crystal; symmetry; case; method; remark; ²⁹Si A-tensor principal component of least magnitude [MHz]; median-magnitude eigenvalue of A(²⁹Si) [MHz]; silicon-29 hyperfine interaction along the principal axis of strongest coupling [MHz]
diamond cubic Si; -; Os_{i}, charge 0, spin 1, about Td symmetry, nucleus: Si with 4 Si at 2.35 to 2.36 Å, 8.17 Å from the atom with the most spin, mean of 12 alike; HSE06; the isotropic part lacks core polarization; -1.23; -1.24; -1.74
beta-Si3N4; P63/m, No. 176; C_{Si}-V_{N} pair, charge 0, spin 1/2, on the N site with 3 Si at a mean 1.73 Å, about Cs symmetry, nucleus: Si with 4 N at 1.73 to 1.74 Å, 5.17 Å from the atom with the most spin, mean of 2 alike; HSE06; the isotropic part lacks core polarization; -5.08; -5.17; -6.22
4H-SiC; -; Mg_{Si}-H_{i} pair, 4H polytype, charge 0, spin 1/2, on the quasi-cubic site of Si, about C1 symmetry, nucleus: Si with 4 C at 1.85 to 1.89 Å, 1.85 Å from the atom with the most spin, the lower in isotropic coupling's size of 2 such; HSE06; the isotropic part lacks core polarization; 25.3; 26.0; 26.3